1. OH-terminated α-cristobalite SiO₂(101), 4.9 single SiOH/nm², reaction O-SbCl2* + Te(SiMe3)2 → O-SbCl(Te(SiMe3))* + SiMe3Cl (ligand swap with a co-reactant; following O-H* + SbCl3 → O-SbCl2* + HCl; the grafted Sb is bonded to one O of the surface), in-plane supercell area 1.63 nm²: transition-state theory on ωB97M-V//r²SCAN+rVV10 (remark: not checked against measurements) base-10 logarithm of the rate constant (s⁻¹) at 100 °C, with the adsorbed state as the initial state -2.1, base-10 logarithm of the rate constant (s⁻¹) at 200 °C, with the adsorbed state as the initial state 0.8, base-10 logarithm of the rate constant (s⁻¹) at 300 °C, with the adsorbed state as the initial state 2.6, base-10 logarithm of the rate constant (s⁻¹) at 400 °C, with the adsorbed state as the initial state 4.0
2. Cl/NH-terminated β-Si₃N₄(0001) (6.0 Cl/nm², 6.0 NH/nm²), etch step (*N)SiCl3 + HCl(g) + H2O(g) → *NH + H2O(g) + SiCl4(g) (HCl breaking the last Si-N back bond, with H2O as the proton's relay; once the site has reacted with 2 HCl), A_cell = 1.50 nm²: transition-state theory on r²SCAN+rVV10 (remark: this method missed its lab check on barriers; includes the strain of a crowded layer) log10 of the forward rate constant (s⁻¹) at 25 °C, starting from the adsorbed reactant -12.2, log10 of the forward rate constant (s⁻¹) at 250 °C, starting from the adsorbed reactant -2.4, log10 of the forward rate constant (s⁻¹) at 600 °C, starting from the adsorbed reactant 2.7
3. Si(100)-(2×1) slab fully Br-capped at the dimers, one Br per dimer atom, etch step (*Si)2(*SiBr)SiBr + Cl(g) → (*Si)2SiBrCl + *SiBr• (Cl• breaking the Si-Si dimer bond), 1.18 nm² slab cell: transition-state theory on rev-vdW-DF2//r²SCAN+rVV10 (remark: r2SCAN+rVV10 missed its lab check on barriers; a barrierless path may exist; semilocal DFT tends to lower or remove radicals' barriers) base-10 logarithm of the forward rate constant in s⁻¹ at 25 °C, with the adsorbed state as the initial state 7.5, base-10 logarithm of the forward rate constant in s⁻¹ at 250 °C, with the adsorbed state as the initial state 9.6, base-10 logarithm of the forward rate constant in s⁻¹ at 600 °C, with the adsorbed state as the initial state 10.7
4. hydroxylated m-HfO₂(001) (7.6 bridging OH nm⁻²), reaction O-H* + BCl3 → O-BCl2* + HCl (first ligand exchange), A_cell = 1.06 nm²: transition-state theory on RPBE//r²SCAN+rVV10 (remark: r2SCAN+rVV10 missed its lab check on barriers; a higher saddle may lie on the way; a lower path may exist) log_10 k(100 °C) for barrier crossing by the adsorbed reactant (k in s⁻¹) 2.3, log_10 k(200 °C) for barrier crossing by the adsorbed reactant (k in s⁻¹) 4.7, log_10 k(300 °C) for barrier crossing by the adsorbed reactant (k in s⁻¹) 6.3, log_10 k(400 °C) for barrier crossing by the adsorbed reactant (k in s⁻¹) 7.4
5. clean Ge(001) 2×1, reaction H2Se(g) → SeH* + H* (dissociative adsorption) at neighbouring atoms of two dimers in one row (bare Ge and bare Ge), in-plane supercell area 2.56 nm²: transition-state theory on HSE06-D3(BJ)//r²SCAN+rVV10 (remark: r2SCAN+rVV10 missed its lab check on barriers) base-10 logarithm of the rate constant (s⁻¹) at 300 °C, with the adsorbed state as the initial state 11.4, base-10 logarithm of the rate constant (s⁻¹) at 400 °C, with the adsorbed state as the initial state 11.5, base-10 logarithm of the rate constant (s⁻¹) at 500 °C, with the adsorbed state as the initial state 11.6
6. hydroxylated α-Al₂O₃(0001) with 15.3 bridging OH per nm², reaction O-H* + AlHMe2 → O-AlMe2* + H2 (first ligand exchange), A_cell = 1.37 nm²: transition-state theory on rev-vdW-DF2//r²SCAN+rVV10 (remark: r2SCAN+rVV10 missed its lab check on barriers; a higher saddle may lie on the way; other bonds change too) log_10 k(100 °C) for barrier crossing by the adsorbed reactant (k in s⁻¹) 8.6, log_10 k(200 °C) for barrier crossing by the adsorbed reactant (k in s⁻¹) 9.4, log_10 k(300 °C) for barrier crossing by the adsorbed reactant (k in s⁻¹) 10.0, log_10 k(400 °C) for barrier crossing by the adsorbed reactant (k in s⁻¹) 10.4